- Nb3Se2 (I4/mmm, no. 139): r2SCAN+D4 shear modulus 42 GPa, modulus of elasticity in tension 106 GPa
- Cs2O2Pb (P-1, no. 2): r2SCAN+rVV10 shear modulus 10 GPa, modulus of elasticity in tension 26 GPa
- Mn3Ni2O8 (C2/m, no. 12): r2SCAN+U shear modulus 81 GPa, modulus of elasticity in tension 207 GPa
- TeY2Zn2 (P-6m2, no. 187): r²SCAN shear modulus 37 GPa, modulus of elasticity in tension 95 GPa
- Rh2Sn7Sr3 (Cmmm, no. 65): r²SCAN shear modulus 24 GPa, modulus of elasticity in tension 65 GPa
- C5HfZr5 (Cm, no. 8): r²SCAN shear modulus 151 GPa, modulus of elasticity in tension 359 GPa
- Ni2Sc2Sn (P4/mbm, no. 127): r²SCAN shear modulus 43 GPa, modulus of elasticity in tension 115 GPa
- CdS2Zn (I-42d, no. 122): r²SCAN shear modulus 25 GPa, modulus of elasticity in tension 66 GPa
- BeNPr (Cmcm, no. 63): r2SCAN+rVV10 shear modulus 72 GPa, modulus of elasticity in tension 178 GPa
- Ta4Tc (R-3m, no. 166): r²SCAN shear modulus 68 GPa, modulus of elasticity in tension 186 GPa
- orthorhombic AgInS2: r²SCAN shear modulus 15 GPa, modulus of elasticity in tension 41 GPa
- Al11MoO24Se2Sr8 (P1, no. 1): r²SCAN shear modulus 29 GPa, modulus of elasticity in tension 77 GPa
- AgIrLa4 (F-43m, no. 216): r²SCAN shear modulus 6 GPa, modulus of elasticity in tension 17 GPa
- AlCdSbTe (R3m, no. 160): r2SCAN+rVV10 shear modulus 12 GPa, modulus of elasticity in tension 34 GPa
- MgSSeZn (P3m1, no. 156): r2SCAN+rVV10 shear modulus 23 GPa, modulus of elasticity in tension 61 GPa
- BiGe3LiTe5 (Cm, no. 8): r²SCAN shear modulus 13 GPa, modulus of elasticity in tension 35 GPa